Calculations on Sr2Zn4InAl3 (space group P-4m2) with DFT (r2SCAN) yield an interband contribution to ε2 at 3 eV of 17 and an interband contribution to ε2 at 5 eV of 4.0.

Calculations on La3Pt4Sb4 (space group Immm) with DFT (r2SCAN) yield an interband contribution to ε2 at 0.5 eV of 39, an interband contribution to ε2 at 0.75 eV of 36, an interband contribution to ε2 at 1 eV of 25, an interband contribution to ε2 at 1.25 eV of 17, an interband contribution to ε2 at 1.5 eV of 21 and an interband contribution to ε2 at 2 eV of 15.

With r2SCAN+rVV10, we obtain for La4Ir2Se (space group R-3m) an interband contribution to ε2 at 0.5 eV of 79, an interband contribution to ε2 at 0.75 eV of 34, an interband contribution to ε2 at 1 eV of 24, an interband contribution to ε2 at 1.25 eV of 24, an interband contribution to ε2 at 1.5 eV of 25 and an interband contribution to ε2 at 2 eV of 5.8.

Calculations on tetragonal Al4Mg5Zn4 (space group I4/m, no. 87) with DFT (r2SCAN) yield an interband contribution to ε2 at 0.5 eV of 143, an interband contribution to ε2 at 0.75 eV of 83, an interband contribution to ε2 at 1 eV of 58, an interband contribution to ε2 at 1.25 eV of 49, an interband contribution to ε2 at 1.5 eV of 35 and an interband contribution to ε2 at 2 eV of 26.

With DFT (r2SCAN), we obtain for tetragonal AuPt2Sc (space group I-4m2, no. 119) an interband contribution to ε2 at 3 eV of 21 and an interband contribution to ε2 at 5 eV of 9.3.

Calculations on orthorhombic InPd2Y6 (space group Immm, no. 71) with DFT (r2SCAN) yield an interband contribution to ε2 at 3 eV of 8.7 and an interband contribution to ε2 at 5 eV of 6.9.

With DFT (r2SCAN), we obtain for tetragonal Rh5Sc2Si2Ti (space group P4/mbm, no. 127) an interband contribution to ε2 at 3 eV of 17 and an interband contribution to ε2 at 5 eV of 11.

Calculations on Pd3IrTe8 (space group C2/m) with r2SCAN+rVV10 yield an interband contribution to ε2 at 3 eV of 9.6 and an interband contribution to ε2 at 5 eV of 4.5.

With DFT (r2SCAN), we obtain for LiPdPtGa (space group I-4m2) an interband contribution to ε2 at 3 eV of 9.5 and an interband contribution to ε2 at 5 eV of 5.6.

Calculations on tetragonal Mg4Pt15Zr (space group P4/mmm, no. 123) with DFT (r2SCAN) yield an interband contribution to ε2 at 0.5 eV of 75, an interband contribution to ε2 at 0.75 eV of 51, an interband contribution to ε2 at 1 eV of 35, an interband contribution to ε2 at 1.25 eV of 31, an interband contribution to ε2 at 1.5 eV of 28 and an interband contribution to ε2 at 2 eV of 33.

Calculations on orthorhombic CuHfRh (space group Cmcm, no. 63) with DFT (r2SCAN) yield an interband contribution to ε2 at 0.5 eV of 103, an interband contribution to ε2 at 0.75 eV of 53, an interband contribution to ε2 at 1 eV of 29, an interband contribution to ε2 at 1.25 eV of 19, an interband contribution to ε2 at 1.5 eV of 22 and an interband contribution to ε2 at 2 eV of 20.

Calculations on tetragonal Pt4YZn8 (space group I4/mmm, no. 139) with DFT (r2SCAN) yield an interband contribution to ε2 at 0.5 eV of 106, an interband contribution to ε2 at 0.75 eV of 62, an interband contribution to ε2 at 1 eV of 37, an interband contribution to ε2 at 1.25 eV of 22, an interband contribution to ε2 at 1.5 eV of 13 and an interband contribution to ε2 at 2 eV of 8.3.

Calculations on tetragonal ordered Mg0.5Zn0.5Cu2Al (space group P4/mmm, no. 123) with DFT (r2SCAN) yield an interband contribution to ε2 at 0.5 eV of 26, an interband contribution to ε2 at 0.75 eV of 8.1, an interband contribution to ε2 at 1 eV of 5.3, an interband contribution to ε2 at 1.25 eV of 5.7, an interband contribution to ε2 at 1.5 eV of 8.6 and an interband contribution to ε2 at 2 eV of 28.

Calculations on tetragonal Mg4Rh5Zr (space group P4/mmm, no. 123) with DFT (r2SCAN) yield an interband contribution to ε2 at 3 eV of 10 and an interband contribution to ε2 at 5 eV of 8.8.

Calculations on orthorhombic Mo4Nb3Ti (space group Pmmm, no. 47) with DFT (r2SCAN) yield an interband contribution to ε2 at 0.5 eV of 106, an interband contribution to ε2 at 0.75 eV of 49, an interband contribution to ε2 at 1 eV of 37, an interband contribution to ε2 at 1.25 eV of 28, an interband contribution to ε2 at 1.5 eV of 22 and an interband contribution to ε2 at 2 eV of 20.

Calculations on cubic Cu3S4Sn (space group P-43m, no. 215) with DFT (r2SCAN) yield an interband contribution to ε2 at 3 eV of 3.3 and an interband contribution to ε2 at 5 eV of 6.7.